Calculated properties

| Formula | Space group | Case | Theory | Result |
|---|---|---|---|---|
| tetragonal VPt12Sn3 | P4/mmm | 119Sn Mössbauer spectrum | r2SCAN | mean IS (vs. CaSnO3 or SnO2) 1.40 mm/s |
| hexagonal VCrCo6 | P-6m2 | - | r2SCAN | μ_0M_s 0.46 T; spin polarization at the Fermi level -64 % |